Computed values

At the HISS level, Sb substituting for Se (site 2 of 4) in SiSe2 (P21/c) (1 in 16) (remark: doubtful) shows a calculated largest eigenvalue gap in the neighborhood of the Fermi level of 1.540 eV. Experiment gives undoped SiSe2 (phase not stated) a band gap of 2.4 eV.
At the r²SCAN level, AgKSe(100) surface (P4/nmm) (film thickness 17.8 Å) shows an electron affinity (EA) of 2.82 eV.
At the PET-OMat-S (machine-learned potential) level, Pd4PtMg(100) surface (Cmmm) (film thickness 5.9 Å) shows an E_surf of 1.50 J/m^2.
At the r²SCAN level, Au incorporated on the Ni sublattice (Au_Ni) (11-fold site) in HfNi6Ge4 (P-6m2) (1-in-18 replacement) shows an average DOS within approximately ±0.4 eV of the Fermi level of 0.469 states/eV per atom.